Computed values

We ran r²SCAN+U on trigonal As2MnO6 [P-31m] and found that its calculated density is 5.29 g/cm³ and its decomposition energy ΔE_d (compound minus competing phases) is -57 meV per atom.
We ran r²SCAN+rVV10 on InN and found that its calculated density is 6.92 g/cm³, its decomposition energy ΔE_d (compound minus competing phases) is -128 meV per atom and its cohesive energy E_c is 3.87 eV atom⁻¹. When it is measured, the density is 6810 kg/m³, or 6.81 g/cm³ (wurtzite, 300 K) and the cohesive energy is 3.86 eV per atom (heats of formation).
When CsZr14S12 [Cmmm] is calculated with r2SCAN, the calculated density is 5.27 g/cm³, the decomposition energy ΔE_d (compound minus competing phases) is 51 meV per atom, the cohesive energy E_c is 5.89 eV atom⁻¹ and the DOS at the Fermi level is 0.29 per eV per atom.
When cubic AlMn3V4 [Im-3m] is calculated with r2SCAN, the calculated density is 5.97 g/cm³, the decomposition energy ΔE_d (compound minus competing phases) is 97 meV per atom, the cohesive energy E_c is 4.17 eV atom⁻¹ and the DOS at the Fermi level is 0.87 per eV per atom.
When tetragonal F2IrN4 [I41/a] is calculated with r²SCAN+rVV10, the calculated density is 4.54 g/cm³, the decomposition energy ΔE_d (compound minus competing phases) is -29 meV per atom and the cohesive energy E_c is 4.72 eV atom⁻¹.
When 4H-BaGeO3 [P63/mmc] is calculated with r2SCAN, the calculated density is 6.67 g/cm³, the decomposition energy ΔE_d (compound minus competing phases) is 100 meV per atom and the cohesive energy E_c is 5.25 eV atom⁻¹. As measured, BaGeO3 (hexagonal) has a density of 4.73 g/cm³.
We ran r²SCAN+rVV10 on Zn8SeS7 [Pmn21] and found that its calculated density is 4.35 g/cm³, its decomposition energy ΔE_d (compound minus competing phases) is 7 meV per atom and its cohesive energy E_c is 3.30 eV atom⁻¹.
When monoclinic B6Sc3Si [P2/m] is calculated with r2SCAN, the calculated density is 3.44 g/cm³, the decomposition energy ΔE_d (compound minus competing phases) is 48 meV per atom, the cohesive energy E_c is 6.15 eV atom⁻¹ and the DOS at the Fermi level is 0.27 per eV per atom.
We ran r²SCAN+rVV10 on MoSeS [P-3m1] and found that its calculated density is 5.87 g/cm³, its decomposition energy ΔE_d (compound minus competing phases) is 16 meV per atom and its cohesive energy E_c is 4.78 eV atom⁻¹.
When cubic SeSn4Te3 [Pm-3m] is calculated with r²SCAN+rVV10, the calculated density is 6.36 g/cm³, the decomposition energy ΔE_d (compound minus competing phases) is 36 meV per atom, the cohesive energy E_c is 3.31 eV atom⁻¹ and the DOS at the Fermi level is 0.03 per eV per atom.
When trigonal Ca15PoS14 [P-3m1] is calculated with r2SCAN, the calculated density is 2.94 g/cm³, the decomposition energy ΔE_d (compound minus competing phases) is 19 meV per atom and the cohesive energy E_c is 4.88 eV atom⁻¹.
When cubic HfRu4Ti3 [Im-3m] is calculated with r2SCAN, the calculated density is 10.01 g/cm³, the decomposition energy ΔE_d (compound minus competing phases) is 33 meV per atom, the cohesive energy E_c is 6.51 eV atom⁻¹ and the DOS at the Fermi level is 0.23 per eV per atom.